First-principles data

1. amorphous InGaZnO4 (cooled at 270 K/ps), In atom (bonded to 5 O at 2.05 to 2.20 Å), defect-free, quenched sample 7: r²SCAN with semicore states (remark: such values missed their lab check, which had only other elements; a learned potential made the glass; the sign means little, as η is near 1) ¹¹⁵In nuclear quadrupole coupling constant (C_Q) 211 MHz